{"formula": "Ir₂Pt", "case": "slab model of the (010) surface, around 12 angstroms thick, outermost iridium swapped out for copper", "xc": "DFT-PBEsol", "mean NN distance [Å]": 2.648, "distance between the outermost atomic planes [Å]": 9.457, "shortest interatomic distance between a substituted site and the remainder of the film [Å]": 2.612}
{"formula": "MoN", "sg": "P31c", "case": "Pt substituting for Mo (site 1 of 2), 1 in 24", "xc": "OFR2", "remark": "doubtful: it includes the strain energy of another functional's geometry", "substitution energy E_sub [eV]": 4.01}
{"formula": "zinc(II) sulfide", "sg": "#156", "case": "tin incorporated on the sulfur sublattice (site 8 of 8), doped with 4.17% tin", "xc": "WC", "remark": "doubtful", "net magnetic moment of the simulation cell (spin only) [μ_B]": 0.117, "largest local magnetic moment (spin contribution) [μ_B]": 0.054}
{"formula": "La5Ru2Au", "sg": "Fmmm", "case": "Ni substituting for Ru, 1 in 8", "xc": "DFT-PBEsol", "mean density of states in a window of roughly ±0.4 eV centred on E_F [states/eV per atom]": 0.971}